Formula & Symmetry & System & Theory & Result \\
\hline
monoclinic ordered Hg$_{0.75}$Zn$_{0.25}$Te & Pc, No. 7 & - & MACE-MPA-0 (machine-learned potential) & v$_{t}$ (polycrystal) 1.473 km s⁻¹; Debye temperature Θ$_{D}$ from the average sound velocity 149.9 K \\
PdO2F5 & P1 & -1.2% uniaxial strain along [001] & PBEsol+DMFT & theoretical E$_{gap}$ 0.00 eV \\